## monolayer MoS2, with one top S in 16 missing, reaction ZnEt2 → ZnEt* + Et* (dissociative adsorption), lateral cell area of 1.40 nm²
r2SCAN+rVV10 results
remark: a structure isn't fully relaxed
interatomic distance of the newly created Zn-S bond in the reaction product: 2.47 Å
interatomic distance of the newly created C-Mo bond in the reaction product: 2.52 Å

## a-Ga-Zn-O (cation ratio Ga:Zn = 5:1), O atom (bonded to 2 Ga and 1 Zn; 3.38 Å from the defect) at an O vacancy with one H 2.1 Å away (charge -1; as H on metal; the missing O was bonded to 3 Ga; the metals nearest to the vacant site are Ga at 1.5 Å, Ga at 1.7 Å, Ga at 2.5 Å, Ga at 3.5 Å and Zn at 3.5 Å)
LAK on r2SCAN geometries results
remark: such values missed their lab check; a learned potential made the glass; metals trap two of the electrons
C_Q (e²qQ/h) of ¹⁷O: 5.11 MHz

## clean amorphous Al$_2$O$_3$ surface, surface Al atom (bonded to 4 O; 2.4 Å below the adsorbate-free surface's top heavy atom) beside reacted ZrCl4 (split into Cl3Zr (on Al and O) and Cl (on Al)), areal coverage of 0.90 per square nanometer
PBEsol ΔSCF on r2SCAN+rVV10 geometries results
remark: its lab check passed, but had no case like this; one small patch, and a learned potential made the glass; other products may be lower
ΔBE(Al 2p3/2) vs. the substrate peak: 0.41 eV

## gaseous InF(NH2), name: amidofluoroindium
binary-encounter-Bethe (BEB) theory on G0W0 levels//ωB97X-D3(BJ) results
remark: not checked against measurements
total electron impact ionisation cross-section at 70 eV: 8.24 Å²
total electron impact ionisation cross-section at 100 eV: 8.37 Å²
total electron impact ionisation cross-section at 200 eV: 7.21 Å²
total electron impact ionisation cross-section at 500 eV: 4.59 Å²
total electron impact ionisation cross-section at 1000 eV: 2.89 Å²

## hafnium(III) nitride in Fm$\bar{3}$m, unsupported 1.75-nm-thick nanosheet with (110) faces, made, number of atomic layers N = 11
RPBE on rescaled r2SCAN geometries results
remark: this method missed its lab check on elements' work functions
work function: 3.66 eV

## SiH2I adsorbed on Ni/Si-terminated NiSi(111) precovered with 1.9 Me-amd per nm², 1.54 nm² cell, Me-amd: N,N'-dimethylacetamidinate
optB88-vdW//rev-vdW-DF2 results
remark: the same calculation in rev-vdW-DF2 missed its lab check on clean surfaces; the layer rearranges into a higher form than its reference, and a lower one may exist; the search may have missed a lower arrangement of the layer
E$_f$ [SiH$_4$(g)/HI(g)/H$_2$(g) reference]: -1.96 eV

## gaseous NbF5(NCMe)⁺, doublet, rearranged, cation of: (acetonitrile)pentafluoroniobium
ωB97X-D3(BJ) results
shortest Nb–F interatomic distance: 1.791 Å
d(Nb–N): 3.300 Å

## monoclinic gallia, substitutional Be impurity at the Ga site ($\mathrm{Be_{Ga}}$), 1 × 10²⁰ defects per cm³ on tetrahedral gallium sites, each of charge +1, excluding scattering by free electrons and holes, mean over crystal directions
HSE06 (partly with r2SCAN force constants) + T-matrix and Boltzmann transport results
remark: the same calculation in r2SCAN missed its lab check on dopants that give free carriers
lattice thermal conductivity κ$_L$ at 300 K in the mass-only approximation for defect scattering: 15.6 W m⁻¹ K⁻¹

## reaction Ir(cod)(Cp)* → Ir(cyclo[CCH2CH2CHCHCH2CH2CH])(Cp)* + H* on Ir(111) precovered with 5.6 CO per nm², 1.61 nm² cell, cod: 1,5-cyclooctadiene
r2SCAN+rVV10//rev-vdW-DF2 results
remark: the same calculation in rev-vdW-DF2 missed its lab check on clean surfaces' barriers
barrier height from the adsorbed reactant to the transition state: 0.67 eV
coverage-induced shift of the transition-state energy from its clean-surface value, both relative to the gas phase: 0.56 eV

## GaEt3 adsorbed on bare AlN(10-10), adsorbed without dissociation, 1.08/nm²
ωB97M-V//r2SCAN+rVV10 results
remark: not checked against measurements; at best metastable, as a reacted form is lower in r2SCAN+rVV10
E$_{ads}$ (negative for stable adsorption): -2.91 eV

## zinc blende gallium monoarsenide, substitutional Bi impurity at the Ga site ($\mathrm{Bi_{Ga}}$), defect charge of 0
DFT-r2SCAN results
average Bader charge of 4 As atoms 2.8 Å from the defect center: -0.69 e
average Bader charge of 11 Ga atoms 4.1 Å from the defect center: 0.67 e
average Bader charge of 4 As atoms 4.7 Å from the defect center: -0.67 e

## Ru in fcc Rh: grain-boundary diffusion, Σ9 (221)[1$\bar{1}$0] symmetric tilt
DFT-r2SCAN results
remark: this method missed its lab check
energy penalty for substitutional occupancy by Ru relative to its most stable state there: 0.00 eV
ΔE(Ru_Rh–V_Rh) vs. the lowest-energy Ru configuration there: 1.44 eV
energy difference between the Ru interstitial or interstitialcy and the most stable state of Ru there: 1.95 eV

## O$_3$/H(1 ML, fcc)/Co(0001), coverage 1.19 per nm², reacted: split into O2H (with H from the surface, on Co) and O (on Co), 1 O-O bond opened
vdW-DF2 results
remark: not checked against measurements; other products may be lower
reactive adsorption energy relative to the gas-phase molecule (negative = exothermic): -3.85 eV

## substrate-free Hf$_{0.5}$Zr$_{0.5}$O$_2$ film 6 cation layers thick, cut parallel to the (001) plane of the monoclinic P21/c crystal, 2×1 lateral cell, Hf and Zr alternating plane by plane, bare surfaces, 2 In on Hf sites and 1 O vacancy per 53 Å² cell, dopants in the second cation layer in from the face with the lower vacuum level before doping
r2SCAN on r2SCAN+rVV10 geometries results
remark: the same calculation in r2SCAN+rVV10 missed its lab check; includes a lasting rearrangement of the host
In segregation energy relative to the film centre, negative when favourable: -0.173 eV per In

## Se vacancy decorated with F near the amorphous Al$_2$O$_3$/monolayer WSe$_2$ interface, distance to interface 1 = 1.6 Å, in 1L-WSe$_2$
HISS results
remark: one site in one model; one charge is only metastable; includes a wider rearrangement of the stack; the same calculation in HSE06 missed its lab check
trap level E$_t$(0/-1) measured from E$_V$ of the WSe$_2$ monolayer: -0.08 eV

## amorphous In-Ga-Zn-O (In:Ga:Zn = 1:3:6), O atom (bonded to 2 Ga and 1 Zn at 1.84 to 1.96 Å), defect-free quenched configuration #6
HSE06 on r2SCAN geometries results
remark: such values missed their lab check; a learned potential made the glass
C_Q (e²qQ/h) of ¹⁷O: 5.56 MHz